Simulation summary

When the LiTiO2(110) surface (space group No. 123) (film thickness 8.4 Å) is calculated with PBE, the surface energy is 0.68 J/m2.
We ran MACE-MPA-0+D3(BJ) (machine-learned potential) on the beta-yttrium disilicate(110) surface (space group No. 12) (film thickness 16.3 Å) and found that its surface energy is 1.25 J/m2.
When the (11-20) surface of K2Be2AsP (space group P-6m2) (5.7 Å film) is calculated with PBEsol, the surface energy is 0.65 J/m2.
When the (11-20) surface of ScYAlN3 (space group P3m1) (7.9 Å film) is calculated with PBE (remark: doubtful: it includes the strain energy of another functional's geometry), the surface energy is 2.01 J/m2.
We ran PBEsol on the (010) surface of FeB-type YNi (space group Pnma) (6.1 Å film) and found that its surface energy is 1.43 J/m2.
We ran MACE-MPA-0 (machine-learned potential) on the GaBP2(100) surface (space group No. 115) (film thickness 5.3 Å) and found that its surface energy is 0.77 J/m2.
We ran PBE on the (110) surface of WP (space group I41md) (4.5 Å film) and found that its surface energy is 1.83 J/m2.
We ran LDA on the nickel carbide(10-10) surface (space group No. 167) (film thickness 3.9 Å) (remark: doubtful: it includes the strain energy of another functional's geometry) and found that its surface energy is 3.14 J/m2.
We ran PBEsol on the ZrTaC2(10-10) surface (space group No. 166) (film thickness 4.6 Å) and found that its surface energy is 4.11 J/m2.
We ran PBEsol on the (010) surface of TaWSi4 (space group Cmmm) (4.0 Å film) and found that its surface energy is 2.50 J/m2.
We ran rev-vdW-DF2 on the Au2AgSn(11-20) surface (space group No. 187) (film thickness 6.3 Å) (remark: doubtful: it includes the strain energy of another functional's geometry) and found that its surface energy is 0.75 J/m2.
We ran PBE on the GaAl2P3(010) surface (space group No. 9) (film thickness 17.5 Å) and found that its surface energy is 0.81 J/m2.